Simulation summary

When BCrTa in Pnma is calculated with r²SCAN, the plasma frequency ωp is 3.32 eV, the rms band velocity at the Fermi level is 3.62 ×10⁵ m/s, the ρλ is 17.2 ×10⁻¹⁶ Ω m², the lowest free-carrier plasma energy is 2.85 eV, the largest intraband plasma frequency is 3.58 eV and the electrical resistivity times electron mean free path (ρ·λ) for transport along the best axis is 14.8 ×10⁻¹⁶ Ω m².